{"compound": "Ba5Bi6O18", "space_group": "R3m", "method": "r2SCAN", "magnetic moment per atom [Bohr magnetons per atom]": 0.00}